Formula & Symmetry & Case & Method & Result \\
\hline
AgI & P63/mmc & - & r2SCAN+rVV10 & net spin moment 0.00 μB/atom \\
monoclinic LiN$_3$ & C2/m, no. 12 & gap: G0W0 & G0W0 from r2SCAN & computed G0W0 direct quasiparticle gap 7.83 eV \\
rhombohedral NiRhH$_2$ & R$\bar{3}$m, no. 166 & - & r2SCAN & formation energy 0.04 eV/atom \\
orthorhombic PtCu$_4$Zn$_2$ & Immm, no. 71 & - & PBEsol & atomic volume 12.4 Å³/atom \\
trigonal Li$_2$CeBr$_6$ & P$\bar{3}$1m, no. 162 & - & r2SCAN+rVV10 & net spin moment 0.00 μB/atom \\
rhombohedral SmDyCuCoO$_6$ & R3, no. 146 & - & a learned potential, Reuss's bound at 300 K, on a structure that the potential relaxed and DFT didn't & Reuss bulk modulus at room temperature from a machine-learning interatomic potential 154.7 GPa \\
NaSr2ReO6 & I4/m & - & r2SCAN with independent particles and HSE06's gap, at 589 nm & birefringence Δn at 589 nm for a photon energy below the direct gap 0.013; refractive index at 589 nm (for photon energies below the direct gap) 2.23 \\
orthorhombic SrOsB$_4$ & Cmmm, no. 65 & - & r2SCAN & formation energy -0.24 eV/atom \\
BaHg2 & P6/mmm & - & r2SCAN & atomic volume 32.2 Å³/atom \\
trigonal LiCrSe$_2$ & P$\bar{3}$m1, no. 164 & - & r2SCAN, averaged at 300 K & average hole effective mass 1.46 m_e \\
hexagonal Hf$_2$Zr$_3$Ir$_3$H & P6$_3$/mcm, no. 193 & - & r2SCAN & density 12.98 g/cm^3; energy above the convex hull of competing phases 26 meV/atom; atomisation energy per atom 6.77 eV/atom; density of states at the Fermi energy 0.89 per eV per atom \\
orthorhombic Ti$_2$Ir$_2$AlB$_2$ & Cmmm, no. 65 & - & PBE & atomic volume 11.9 Å³/atom \\
CaPb2WO6 & R3 & - & G0W0 from r2SCAN (with r2SCAN's spin-orbit coupling added) & computed lowest direct G₀W₀ quasiparticle gap including SOC 3.94 eV; computed G0W0+SOC direct–fundamental gap difference 0.23 eV \\
orthorhombic AuBiAs$_6$P$_8$ & Pnma, no. 62 & temperature: 300 & r2SCAN & r2SCAN BTE 4ph share of heat-carrying phonon scattering at room temperature 15 %; Λ at κ$_{cum}$/κ$_L$ = 0.5 (r2SCAN phonon BTE, 300 K) 5.6 nm \\
hexagonal CsCuTe & P6$_3$/mmc, no. 194 & - & r2SCAN & ε$_∞$ (r2SCAN) 6.44 \\
ThCr2Si2-type BaNi$_2$As$_2$ & - & - & r2SCAN & density 6.68 g/cm^3; energy above the convex hull of competing phases -7 meV/atom; atomisation energy per atom 4.16 eV/atom; density of states at the Fermi energy 0.70 per eV per atom \\
rhombohedral Li$_2$In$_3$ & R$\bar{3}$m, no. 166 & - & r2SCAN & formation energy -0.22 eV/atom \\
monoclinic AlMoO$_4$ & C2/m, no. 12 & - & r2SCAN, of the electrons alone & birefringence δ 0.679; refractive index (RI) 2.456 \\
trigonal Ba$_2$GeI$_6$ & P31m, no. 157 & - & r2SCAN+rVV10 & density 5.24 g/cm^3; energy above the convex hull of competing phases 41 meV/atom; atomisation energy per atom 3.37 eV/atom \\
La2CeO5 & R-3m & no spin & r2SCAN & atomic volume 15.3 Å³/atom \\
orthorhombic Ta$_2$Ni$_3$S$_8$ & Pbam, no. 55 & - & r2SCAN & density 5.37 g/cm^3; energy above the convex hull of competing phases -33 meV/atom; atomisation energy per atom 4.99 eV/atom \\
orthorhombic BaCN$_2$ & Immm, no. 71 & - & r2SCAN+rVV10 & computed electronic band gap 3.52 eV \\
tetragonal DyBi$_2$O$_4$Br & P4/mmm, no. 123 & - & r2SCAN & density 8.63 g/cm^3; energy above the convex hull of competing phases -72 meV/atom \\
cubic ordered LiBr$_{0.25}$Cl$_{0.75}$ & Pm$\bar{3}$m, no. 221 & - & r2SCAN & computed electronic band gap 6.85 eV \\